r2SCAN+rVV10 predicts that the short-circuited Pt/BaTiO<sub>3</sub>/Pt heterostructure (tetragonal P4mm film, all layers (001)-oriented) (25 cation planes thick, ending in TiO2, fcc Pt strained to fit the film, abrupt single-domain model, planes counted from the interface that the polarization points away from) (remark: not checked against measurements) has an out-of-plane polar cation-anion offset in cation plane 25 of 0.14 Å.

r2SCAN+rVV10 gives a shorted capacitor of tetragonal (P4mm) PbTiO3 (001) between RuO2-ended SrRuO3(001) electrodes (25 cation planes thick, ending in PbO, cubic perovskite SrRuO3 strained to fit the film, abrupt single-domain model, planes counted from the interface that the polarization points away from) (remark: not checked against measurements) an out-of-plane polar cation-anion offset in cation plane 25 of 0.36 Å.